Ta (elemental tantalum) in Im-3m, #229, O_i migration, at the highest-energy saddle point for 3D diffusion, O coordinated by 4 Ta | r²SCAN | d_min(O-Ta): 2.03 Å | distance between the O atom and the closest Ta site of the perfect lattice: 1.85 Å | oxygen hopping distance: 1.65 Å
TaN (tantalum(III) nitride) in P-62m, #189, O trapped at a vacancy of Ta, minimum-energy V_Ta site, local environment of O: 3 Ta, 6 N | r²SCAN | d_min(O-Ta): 1.97 Å | d_min(O-N): 2.41 Å | distance from O to the nearest ideal Ta lattice site (vacant): 1.93 Å